Relaxed structures from a DFT study of the reaction O-Zr(NEtMe)2(OH)* + H2O → O-Zr(NEtMe)(OH)2* + HNEtMe (co-reactant's ligand exchange; following O-H* + Zr(NEtMe)4 → O-Zr(NEtMe)3* + HNEtMe and then O-Zr(NEtMe)3* + H2O → O-Zr(NEtMe)2(OH)* + HNEtMe; the grafted Zr is bonded to one O and one OH of the surface) on α-cristobalite SiO2(101) with 4.9 single silanols per nm²

They can include metastable forms, forms that only their symmetry keeps from distorting, and reference structures, such as a clean host or a free molecule. Many lattices were held, and may come from another functional. Learned potentials proposed many of the starting structures, and made any amorphous part.

A slab (3 C, 25 H, 1 N, 66 O, 32 Si and 1 Zr atoms), relaxed in r2SCAN+rVV10 with the first 40 atoms held:
128
Lattice="12.8567 0 0 -2.0524 12.6918 0 0 0 27.5" pbc="T T F"
H 7.08 2.814 6
H 3.353 5.987 6
H -0.375 9.16 6
H 8.755 12.333 6
H 1.73 0.184 6.474
H 10.859 3.357 6.474
H 7.132 6.53 6.474
H 3.405 9.703 6.474
O 5.86 1.102 7.332
O 2.133 4.275 7.332
O 11.262 7.448 7.332
O 7.535 10.621 7.332
Si 6.589 2.542 7.355
Si 2.862 5.715 7.355
Si -0.866 8.888 7.355
Si 8.264 12.061 7.355
Si 2.254 0.295 7.843
O 9.267 0.518 7.773
Si 11.383 3.467 7.843
O 5.539 3.691 7.773
Si 7.656 6.64 7.843
O 1.812 6.864 7.773
Si 3.929 9.813 7.843
O 10.941 10.037 7.773
O 0 2.816 7.898
O 9.129 5.989 7.898
O 5.402 9.162 7.898
O 1.675 12.335 7.898
Si 5.232 0.017 8.345
O 2.383 1.84 8.29
Si 1.505 3.19 8.345
O 11.512 5.013 8.29
Si 10.634 6.363 8.345
O 7.785 8.186 8.29
Si 6.907 9.536 8.345
O 4.058 11.358 8.29
O 7.806 2.577 8.414
O 4.078 5.75 8.414
O 0.351 8.923 8.414
O 9.481 12.096 8.414
Si 9.109 1.721 8.851
O 10.408 2.678 8.865
Si 5.379 4.892 8.852
O 6.68 5.85 8.865
Si 1.651 8.063 8.852
O 2.953 9.021 8.866
Si 10.777 11.237 8.852
O -0.774 12.189 8.867
O 5.232 0.667 9.823
O 1.531 3.829 9.825
O 10.668 7.016 9.818
O 6.909 10.173 9.831
O 5.2 4.313 10.35
O 1.468 7.454 10.338
O 10.539 10.656 10.339
O 8.944 1.146 10.355
O 9.198 5.353 11.21
O 1.739 11.707 11.25
Si 4.564 0.435 11.274
O 0.109 2.151 11.256
Si 0.877 3.579 11.275
Si 9.991 6.765 11.253
O 5.457 8.54 11.289
Si 6.265 9.943 11.288
O 3.566 1.648 11.641
O -0.156 4.781 11.603
O 8.968 7.968 11.587
O 5.265 11.16 11.655
Si 9.439 1.382 11.881
Si 5.683 4.53 11.881
Si 1.935 7.688 11.872
Si 11.07 10.837 11.859
O -0.321 10.19 12.003
O 7.157 3.921 12.131
O 3.404 7.071 12.146
O 10.898 0.758 12.156
O 9.554 2.95 12.242
O 5.805 6.103 12.24
O 2.066 9.258 12.201
O -1.649 12.398 12.247
Si 1.203 10.623 12.345
O 5.761 0.475 12.371
Si 12.459 1.1 12.39
O 2.03 3.622 12.406
Si 8.702 4.315 12.358
O 11.143 6.77 12.389
Si 4.946 7.459 12.389
O 7.437 9.959 12.403
Si -0.387 5.912 12.742
Si 8.752 9.079 12.747
Si 5.037 12.34 12.735
O 8.367 0.625 12.834
Si 3.355 2.773 12.801
O 4.641 3.763 12.845
O 0.879 6.915 12.827
O 10.034 10.061 12.839
O 8.934 5.007 13.819
O 1.392 11.231 13.806
O -0.147 1.756 13.859
O 5.162 8.091 13.885
H 0.762 1.709 14.194
O 3.025 2.13 14.241
H 9.843 4.965 14.152
O -0.743 5.205 14.167
H 6.08 8.086 14.198
O 8.391 8.342 14.156
O 4.703 11.708 14.217
H 8.755 7.46 14.298
H -0.309 4.368 14.37
H 5.12 10.878 14.482
H 3.72 1.652 14.759
H 3.953 9.064 15.246
Zr 2.486 11.435 15.452
O 4.894 0.722 15.626
H 5.7 1.242 15.669
O 3.527 9.787 15.722
H 0.774 9.389 16.107
H -0.621 10.089 16.909
N 1.096 11.294 16.915
C 0.472 9.975 16.989
H -0.552 12.388 17.649
H 3.058 0.549 17.663
C 0.529 12.271 17.82
H 0.344 8.207 18.232
C 0.835 9.184 18.24
H 1.915 9.027 18.283
H 0.669 11.996 18.874
H 0.523 9.706 19.147

A slab (3 C, 25 H, 1 N, 66 O, 32 Si and 1 Zr atoms), relaxed in r2SCAN+rVV10 with the first 40 atoms held:
128
Lattice="12.8567 0 0 -2.0524 12.6918 0 0 0 27.5" pbc="T T F"
H 7.08 2.814 6
H 3.353 5.987 6
H -0.375 9.16 6
H 8.755 12.333 6
H 1.73 0.184 6.474
H 10.859 3.357 6.474
H 7.132 6.53 6.474
H 3.405 9.703 6.474
O 5.86 1.102 7.332
O 2.133 4.275 7.332
O 11.262 7.448 7.332
O 7.535 10.621 7.332
Si 6.589 2.542 7.355
Si 2.862 5.715 7.355
Si -0.866 8.888 7.355
Si 8.264 12.061 7.355
Si 2.254 0.294 7.843
O 9.266 0.518 7.774
Si 11.383 3.467 7.843
O 5.539 3.691 7.774
Si 7.656 6.64 7.843
O 1.812 6.864 7.774
Si 3.929 9.813 7.843
O 10.942 10.037 7.774
O 0 2.816 7.898
O 9.129 5.989 7.898
O 5.402 9.162 7.898
O 1.675 12.335 7.898
Si 5.232 0.017 8.345
O 2.383 1.84 8.29
Si 1.505 3.19 8.345
O 11.512 5.013 8.29
Si 10.634 6.363 8.345
O 7.785 8.186 8.29
Si 6.907 9.536 8.345
O 4.058 11.358 8.29
O 7.806 2.577 8.414
O 4.078 5.75 8.414
O 0.351 8.923 8.414
O 9.48 12.096 8.414
Si 9.109 1.721 8.849
Si 1.649 8.062 8.849
Si 10.779 11.238 8.849
O 10.408 2.678 8.866
Si 5.377 4.893 8.854
O 6.68 5.848 8.865
O 2.952 9.019 8.868
O -0.773 12.192 8.867
O 5.252 0.665 9.827
O 1.546 3.834 9.823
O 10.645 7.01 9.825
O 6.925 10.153 9.838
O 8.949 1.13 10.347
O 1.437 7.449 10.327
O 10.56 10.659 10.338
O 5.186 4.319 10.352
O 0.113 2.161 11.237
O 1.778 11.681 11.236
Si 4.592 0.415 11.277
Si 0.891 3.581 11.271
O 9.208 5.372 11.275
Si 10.003 6.782 11.286
O 5.478 8.518 11.316
Si 6.299 9.909 11.301
O -0.133 4.783 11.61
O 8.999 7.995 11.645
O 5.296 11.139 11.647
O 3.588 1.615 11.66
Si 1.954 7.653 11.846
Si -1.748 10.857 11.848
Si 9.465 1.378 11.863
Si 5.693 4.522 11.879
O -0.288 10.191 11.996
O 10.922 0.743 12.133
O 7.16 3.88 12.084
O 3.418 7.011 12.052
O 9.573 2.944 12.212
O 2.106 9.223 12.187
O -1.592 12.423 12.219
O 5.82 6.084 12.267
Si 1.244 10.588 12.317
O 5.78 0.43 12.39
Si 12.479 1.102 12.368
O 2.045 3.597 12.403
Si 8.692 4.293 12.373
O 11.185 6.781 12.389
Si 4.94 7.433 12.406
O 7.463 9.949 12.421
Si 5.084 12.324 12.713
O 8.398 0.62 12.828
Si 3.372 2.758 12.8
O 4.657 3.742 12.847
Si -0.362 5.911 12.753
O 0.914 6.906 12.838
Si 8.81 9.121 12.802
O 10.075 10.123 12.848
O -0.143 1.757 13.843
O 1.461 11.184 13.788
O 8.824 4.893 13.873
O 5.168 8 13.901
H 0.768 1.722 14.174
O 3.038 2.118 14.247
H 9.712 5.101 14.191
O -0.693 5.204 14.182
O 4.783 11.672 14.208
H -0.349 4.314 14.323
O 8.673 8.483 14.281
H 7.902 7.928 14.442
H 4.557 8.596 14.389
H 5.301 10.9 14.479
H 3.735 1.639 14.749
Zr 2.641 11.402 15.35
O 4.971 0.675 15.61
O 3.781 9.705 15.552
H 5.751 1.233 15.661
H 0.974 9.242 15.984
H 3.607 9.095 16.276
H -0.457 10.021 16.643
H 1.723 0.602 16.715
C 0.615 9.866 16.814
N 1.354 11.12 16.879
H -1.222 11.977 17.492
C 1.638 0.008 17.63
H 0.735 9.282 17.739
C 0.915 12.016 17.938
H 3.737 0.089 18.08
H 1.351 0.676 18.448
H 0.839 11.458 18.884

A slab (3 C, 25 H, 1 N, 66 O, 32 Si and 1 Zr atoms), relaxed in r2SCAN+rVV10 with the first 40 atoms held:
128
Lattice="12.8567 0 0 -2.0524 12.6918 0 0 0 27.5" pbc="T T F"
H 7.08 2.814 6
H 3.353 5.987 6
H -0.375 9.16 6
H 8.755 12.333 6
H 1.73 0.184 6.474
H 10.859 3.357 6.474
H 7.132 6.53 6.474
H 3.405 9.703 6.474
O 5.86 1.102 7.332
O 2.133 4.275 7.332
O 11.262 7.448 7.332
O 7.535 10.621 7.332
Si 6.589 2.542 7.355
Si 2.862 5.715 7.355
Si -0.866 8.888 7.355
Si 8.264 12.061 7.355
Si 2.254 0.295 7.843
O 9.267 0.518 7.773
Si 11.383 3.467 7.843
O 5.539 3.691 7.773
Si 7.656 6.64 7.843
O 1.812 6.864 7.773
Si 3.929 9.813 7.843
O 10.941 10.037 7.773
O 0 2.816 7.898
O 9.129 5.989 7.898
O 5.402 9.162 7.898
O 1.675 12.335 7.898
Si 5.232 0.017 8.345
O 2.383 1.84 8.29
Si 1.505 3.19 8.345
O 11.512 5.013 8.29
Si 10.634 6.363 8.345
O 7.785 8.186 8.29
Si 6.907 9.536 8.345
O 4.058 11.358 8.29
O 7.806 2.577 8.414
O 4.078 5.75 8.414
O 0.351 8.923 8.414
O 9.481 12.096 8.414
Si 10.774 11.24 8.846
Si 9.105 1.717 8.851
O 10.409 2.673 8.867
Si 5.379 4.894 8.85
O 6.683 5.847 8.868
Si 1.648 8.066 8.855
O 2.956 9.016 8.867
O -0.771 12.186 8.869
O 5.288 0.66 9.825
O 1.557 3.801 9.838
O 10.665 6.99 9.833
O 6.938 10.156 9.836
O 8.903 1.126 10.341
O 10.503 10.685 10.335
O 5.182 4.324 10.351
O 1.434 7.505 10.357
O 0.145 2.072 11.231
O 1.902 11.555 11.16
Si 4.674 0.309 11.271
Si 0.913 3.493 11.28
O 9.304 5.266 11.263
Si 10.053 6.702 11.297
O 5.568 8.443 11.279
Si 6.348 9.864 11.307
O -0.112 4.68 11.649
O 3.604 1.461 11.67
O 9.017 7.874 11.686
O 5.316 11.037 11.711
O -0.277 10.163 11.83
Si 11.106 10.814 11.828
Si 9.443 1.29 11.859
Si 5.717 4.479 11.871
Si 1.96 7.65 11.883
O 10.915 0.647 12.016
O 7.193 3.858 12.036
O 3.444 7.036 12.016
O 9.579 2.848 12.265
O 5.792 6.019 12.345
Si 1.219 10.582 12.272
O -1.61 12.356 12.314
O 5.827 0.352 12.4
Si 12.444 1.04 12.36
O 2.092 3.49 12.401
Si 8.731 4.22 12.365
O 11.241 6.71 12.396
Si 4.973 7.411 12.384
O 2.054 9.196 12.36
O 7.534 9.877 12.402
Si 3.43 2.654 12.736
O 8.418 0.517 12.84
O 4.707 3.625 12.813
Si -0.318 5.826 12.777
O 0.964 6.809 12.845
Si 8.855 9.034 12.812
O 10.146 10.007 12.842
Si 5.099 12.199 12.816
O 1.211 11.382 13.659
O -0.246 1.774 13.798
O 8.826 4.858 13.854
O 5.171 8.022 13.876
H 4.946 8.946 14.043
O 3.214 1.957 14.224
H -0.466 4.157 14.242
O -0.624 5.11 14.208
H 9.707 5.064 14.192
O 8.731 8.427 14.306
O 4.867 11.488 14.25
H 0.31 1.34 14.491
H 7.978 7.851 14.479
H 2.409 2.238 14.689
H 0.554 8.795 14.905
H 4.283 11.945 14.887
Zr 1.137 12.408 15.332
H -1.097 8.335 15.359
H -0.928 10.757 15.417
O 1.449 0.792 15.662
C -0.168 8.781 15.725
O 5.037 0.22 15.858
H 5.457 1.064 16.04
C -0.432 10.195 16.228
H 0.887 0.528 16.396
H 0.225 8.138 16.516
N 0.765 10.93 16.644
H -1.159 10.178 17.056
H 1.779 9.4 17.699
C 1.404 10.422 17.837
H 2.255 11.055 18.1
H 0.706 10.409 18.687
